PaN [Fm-3m], (111) surface by r2SCAN+rVV10 => surface energy 2.58 J/m2
Bi₂SnLa₄ [I-42d], (112) surface by GGA-PBEsol => surface energy 0.92 J/m2
ZnGdSi₃ [I4mm], (110) surface by r2SCAN+rVV10 => surface energy 0.82 J/m2
SnSb₄O₁₂ [Pbcn], (101) surface by r²SCAN (remark: may be polar) => surface energy 1.04 J/m2
Dy₂Se₂S [Immm], (010) surface by r2SCAN+rVV10 => surface energy 0.62 J/m2
MoPt3 [Pmmn], (011) surface by r²SCAN => surface energy 2.30 J/m2
ordered Cd₀.₅Zn₀.₅Te [I-42d], (103) surface by r²SCAN => surface energy 0.42 J/m2
ordered CuGa₀.₅Al₀.₅SeS [C2], (100) surface by r²SCAN => surface energy 0.83 J/m2